Calculated properties

Task: estimate the HSE result for PuPb (space group Cmmm).
Answer: magnetization M 2.83 μ_B/atom

Q: What does r²SCAN give for UPd₅Al₂ (space group I4/mmm) (+1.5% (110) biaxial strain)?
A: The magnetization M is 0.31 μ_B/atom.

Task: estimate the AM05 result for AlB2-type chromium diboride.
Answer: magnetization M 0.07 μ_B/atom

Task: estimate the HSE result for SmNiRuGe₂ (space group I-4m2) (at p = 1.5 GPa).
Answer: magnetization M 1.19 μ_B/atom

Q: What does r²SCAN give for FeCoPd₄Ni₅ (space group Cm) (+1.5% (001) biaxial strain)?
A: The magnetization M is 0.92 μ_B/atom.

Task: estimate the GGA-PBEsol result for FePt₂Ga (space group I4/mmm) (uniaxially strained by +2% along [001], zero transverse strain).
Answer: magnetization M 0.83 μ_B/atom

Task: estimate the DFT-LDA result for TiMn₂Ga₅ (space group I4/mmm).
Answer: magnetization M 0.61 μ_B/atom

Task: estimate the MGGAC result for EuNiSn3 (space group I4mm).
Answer: magnetization M 1.38 μ_B/atom

Q: What does BEEF-vdW give for Fe₃Si₄ (space group C2/m) (spin-polarized, FM)?
A: The magnetization M is 0.54 μ_B/atom.

Task: estimate the DFT-LDA result for Mn3Pt (space group Pm-3m) (spins up-up-down).
Answer: magnetization M 0.27 μ_B/atom

Task: estimate the HISS result for Co₃PtNi₂ (space group P3m1).
Answer: magnetization M 1.25 μ_B/atom

Q: What does HSE give for copper molybdate-III (+2% (001) biaxial strain)?
A: The magnetization M is 0.17 μ_B/atom.